Calculated properties

- Zn2EuPAs in No. 156, under +3.6% shear between [11-20] and [1-100]: revPBE (remark: doubtful) DOS within ~0.2 eV of E_F 0.303 states/eV per atom, spin polarisation in the vicinity of the Fermi level 84.94 %
- HfSn2SSe5, sheet: DFT (r2SCAN) electron affinity χ 5.56 eV